Calculated properties

In2GaAl4P7 in Imm2, neutral In vacancy, 28-atom cell by PBEsol+SOC (remark: doubtful) → total spin magnetic moment of the cell 1.009 Bohr magnetons
zincblende aluminum phosphide, Te-for-Al substitution (TeAl), 3.7% Te doping by optB86b-vdW (remark: doubtful) → total spin magnetic moment of the cell 0.002 Bohr magnetons, maximum spin magnetic moment on a single atom 0.000 Bohr magnetons
Ba2Ag2SeTeF2 in P4mm, Sb-for-Te substitution (SbTe), 1 in every 4 substituted by r2SCAN (remark: doubtful) → total spin magnetic moment of the cell 0.333 Bohr magnetons, maximum spin magnetic moment on a single atom 0.090 Bohr magnetons
WO3 (tungsten trioxide) in P-42_1m, Sc-for-W substitution (ScW), 1 in every 8 substituted by r2SCAN → total spin magnetic moment of the cell 3 Bohr magnetons, maximum spin magnetic moment on a single atom 0.968 Bohr magnetons
delafossite YCuO2 in R-3m, Cd-for-Cu substitution (CdCu), 1 in every 7 substituted by LDA+U (remark: doubtful) → total spin magnetic moment of the cell 0.482 Bohr magnetons, maximum spin magnetic moment on a single atom 0.156 Bohr magnetons
MnZnFe4O8 in F-43m, neutral Fe monovacancy (VFe), 28-atom host supercell by HSE12s → total spin magnetic moment of the cell 18 Bohr magnetons, maximum spin magnetic moment on a single atom 3.991 Bohr magnetons
hexagonal perovskite Ba5Nb4O15, Sc-for-Nb substitution (ScNb) (3-fold site), 1 in every 4 substituted by SCAN → total spin magnetic moment of the cell 2 Bohr magnetons, maximum spin magnetic moment on a single atom 0.559 Bohr magnetons
gamma-yttrium disilicate in P2_1/c, Sb-for-Si substitution (SbSi), 1 in every 8 substituted by r2SCAN → total spin magnetic moment of the cell 1 Bohr magnetons, maximum spin magnetic moment on a single atom 0.245 Bohr magnetons
ZnBi2F12, neutral Bi monovacancy (VBi) in a sheet, 30-atom host supercell by PBEsol → total spin magnetic moment of the cell 1 Bohr magnetons, maximum spin magnetic moment on a single atom 0.552 Bohr magnetons
In3P2As in Pmm2, neutral In-on-As antisite, 24-atom cell by LDA (remark: doubtful) → total spin magnetic moment of the cell 0.366 Bohr magnetons, maximum spin magnetic moment on a single atom 0.094 Bohr magnetons
LaSi2TaO8 in I-4, N-for-O substitution (NO) (site 2 of 2), 1 in every 32 substituted by Hartree-Fock → total spin magnetic moment of the cell 1 Bohr magnetons, maximum spin magnetic moment on a single atom 0.703 Bohr magnetons
BaH4O2Br2 in C2/c, N-for-O substitution (NO), 1 in every 16 substituted by EV93 → total spin magnetic moment of the cell 1.005 Bohr magnetons
Na2TiF6 (sodium hexafluorotitanate) in P-31m, O-for-F substitution (OF), 1 in every 18 substituted by PBEsol → total spin magnetic moment of the cell 1 Bohr magnetons, maximum spin magnetic moment on a single atom 0.799 Bohr magnetons
Ag2Ga2Se3Te in C2, Sb substituting for Se (site 1 of 2), 1 in 12 by LDA (remark: doubtful) → total spin magnetic moment of the cell 0.010 Bohr magnetons, maximum spin magnetic moment on a single atom 0.002 Bohr magnetons
NaCaVO4 in Cmcm, W-for-vanadium substitution (W_V), 1 in every 4 substituted by PBEsol → total spin magnetic moment of the cell 0.999 Bohr magnetons, maximum spin magnetic moment on a single atom 0.216 Bohr magnetons
Rb2KTlBr4 in P2/m, neutral Br vacancy (next to 2 K, 3 Rb and 1 Tl), 32-atom cell by r2SCAN+rVV10 → total spin magnetic moment of the cell 1 Bohr magnetons, maximum spin magnetic moment on a single atom 0.200 Bohr magnetons
TiSe2O6 in R3, vanadium-for-Ti substitution, 1 in every 4 substituted by r2SCAN+rVV10 → total spin magnetic moment of the cell 1 Bohr magnetons, maximum spin magnetic moment on a single atom 1.003 Bohr magnetons
wolframite-type nickel molybdate, Li-for-Ni substitution (LiNi), 25% Li doping by PBEsol+SOC (remark: not the ground state) → total spin magnetic moment of the cell 5.005 Bohr magnetons, maximum spin magnetic moment on a single atom 1.234 Bohr magnetons, maximum absolute site-resolved orbital moment m_orb 0.116 Bohr magnetons
Sr2CaSnTe4 in P2/m, neutral Sr monovacancy (VSr) (site 1 of 2), 32-atom host supercell by vdW-DF2 (remark: doubtful) → total spin magnetic moment of the cell 0.308 Bohr magnetons, maximum spin magnetic moment on a single atom 0.015 Bohr magnetons
NaHf2VF11 in C2/m, neutral F monovacancy (v_F) (site 1 of 5), 30-atom host supercell by PBEsol → total spin magnetic moment of the cell 7 Bohr magnetons, maximum spin magnetic moment on a single atom 2.331 Bohr magnetons
InMoO4F in C2/m, vanadium-for-Mo substitution, 1 in every 4 substituted by r2SCAN+D3(BJ) (remark: doubtful: it relaxed to a cell whose proportions differ from the given one's by over 8%) → total spin magnetic moment of the cell 1 Bohr magnetons, maximum spin magnetic moment on a single atom 0.490 Bohr magnetons
NaBC in P6_3/mmc, Sr-for-Na substitution (SrNa), 12.5% Sr doping by r2SCAN (remark: doubtful: the moment doesn't fit the electron count, so bands are partly filled on this k-mesh) → total spin magnetic moment of the cell 0.787 Bohr magnetons, maximum spin magnetic moment on a single atom 0.094 Bohr magnetons
Ag4Br3I in I-42m, neutral I monovacancy (VI), 32-atom host supercell by BEEF-vdW (remark: doubtful) → total spin magnetic moment of the cell 0.244 Bohr magnetons, maximum spin magnetic moment on a single atom 0.010 Bohr magnetons
antiperovskite Na3TeH, Sb-for-Te substitution (SbTe), 1 in every 8 substituted by HSE06 → total spin magnetic moment of the cell 1 Bohr magnetons
V2NbMoTe8 in Pmm2, neutral V vacancy (site 2 of 2), 24-atom cell by r2SCAN+rVV10 (remark: doubtful) → total spin magnetic moment of the cell 1.776 Bohr magnetons
In2GaAl3N6 in R3, neutral In monovacancy (VIn) (site 1 of 2), 48-atom host supercell by r2SCAN → total spin magnetic moment of the cell 3 Bohr magnetons, maximum spin magnetic moment on a single atom 0.556 Bohr magnetons
Ni5SiSe2, neutral Ni-on-Se antisite in a sheet, 32-atom cell by optB86b-vdW (remark: doubtful: the moment doesn't fit the electron count, so bands are partly filled on this k-mesh) → total spin magnetic moment of the cell 0.915 Bohr magnetons, maximum spin magnetic moment on a single atom 0.632 Bohr magnetons
LiFeO3 in R-3, neutral Li monovacancy (VLi), 40-atom host supercell by TASK → total spin magnetic moment of the cell 1 Bohr magnetons, maximum spin magnetic moment on a single atom 2.706 Bohr magnetons
wurtz-stannite Ag2CdSiS4, Bi-for-S substitution (BiS) (site 1 of 3), 1 in every 16 substituted by PBEsol (remark: doubtful: the moment doesn't fit the electron count, so bands are partly filled on this k-mesh) → total spin magnetic moment of the cell 0.842 Bohr magnetons, maximum spin magnetic moment on a single atom 0.183 Bohr magnetons
Ba2NbN3 in C2/c, neutral Nb monovacancy (VNb), 24-atom host supercell by r2SCAN → total spin magnetic moment of the cell 5 Bohr magnetons
γ-TaNO, Ir-for-Ta substitution (IrTa) (next to 3 N and 3 O), 1 in every 12 substituted by PBEsol (remark: doubtful: it relaxed to a cell whose proportions differ from the given one's by over 8%) → total spin magnetic moment of the cell 2 Bohr magnetons, maximum spin magnetic moment on a single atom 0.695 Bohr magnetons
HgZnC4N4Se4 in P1, neutral C vacancy, 28-atom cell by r2SCAN (remark: doubtful: it relaxed to a cell whose proportions differ from the given one's by over 8%) → total spin magnetic moment of the cell 2 Bohr magnetons, maximum spin magnetic moment on a single atom 0.890 Bohr magnetons